Simulation summary

Compound & Case & Functional & Remark & Result \\
\hline
clean alpha-Al2O3 (0001) & ordered monolayer of the carboxylic acid C12H24O2 (R-COOH → RCOO* + H*, R = undecyl, H* on a surface anion), 3.41 molecules per nm², 2 per cell & rev-vdW-DF2 & not checked against measurements & reaction energy per molecule relative to the uncoated surface and gas-phase molecules (negative = favorable) -3.12 eV; areal reaction energy ΔE/A (uncoated surface and gas as reference, ΔE < 0 favorable) -10.6 eV/nm² \\
Cu(111) (clean surface) & ordered monolayer of the phosphonic acid C4H11O3P (R-PO(OH)2 → RPO3* + H2, R = butyl), 5.21 molecules per nm², 2 per cell & r2SCAN+rVV10 on rev-vdW-DF2 geometries & not checked against measurements; includes a rearrangement of the surface; without spin, though the layer may be magnetic & reaction energy per molecule relative to the uncoated surface and gas-phase molecules (negative = favorable) -0.78 eV \\
Ru(0001) (clean surface) & ordered monolayer of the carboxylic acid C5H10O2 (R-COOH → RCOO* + ½ H2, R = butyl), 4.54 molecules per nm², 2 per cell & optB88-vdW on rev-vdW-DF2 geometries & not checked against measurements & reaction energy per molecule relative to the uncoated surface and gas-phase molecules (negative = favorable) -1.92 eV \\
clean (001) surface of monoclinic WO3 & ordered monolayer of the thiol C6H5F9S (R-SH → RS* + H*, R = 1H,1H,2H,2H-perfluorohexyl, H* on a surface anion), 1.84 molecules per nm², 1 per cell & r2SCAN+rVV10 on rev-vdW-DF2 geometries & not checked against measurements; protons moved, so the layer isn't quite the equation's product & reaction energy per molecule relative to the uncoated surface and gas-phase molecules (negative = favorable) -1.45 eV \\
bare Mo(110) & ordered monolayer of the thiol C12H10S (R-SH → RS* + ½ H2, R = biphenyl-4-yl), 4.77 molecules per nm², 2 per cell & rev-vdW-DF2 & not checked against measurements & reaction energy per molecule relative to the uncoated surface and gas-phase molecules (negative = favorable) -3.19 eV; areal reaction energy ΔE/A (uncoated surface and gas as reference, ΔE < 0 favorable) -15.2 eV/nm²; work function of the bare surface 4.83 eV \\
clean (001) surface of monoclinic HfO2 & ordered monolayer of the thiol C12H26S (R-SH → RS* + H*, R = dodecyl, H* on a surface anion), 3.79 molecules per nm², 1 per cell & optB88-vdW on rev-vdW-DF2 geometries & not checked against measurements & reaction energy per molecule relative to the uncoated surface and gas-phase molecules (negative = favorable) -2.90 eV \\
W(110) (clean surface) & ordered monolayer of the carboxylic acid C9H18O2 (R-COOH → RCOO* + ½ H2, R = octyl), 4.04 molecules per nm², 2 per cell & optB88-vdW on rev-vdW-DF2 geometries & not checked against measurements; a carboxylate has bent over, and binds through its carbon too & reaction energy per molecule relative to the uncoated surface and gas-phase molecules (negative = favorable) -3.02 eV \\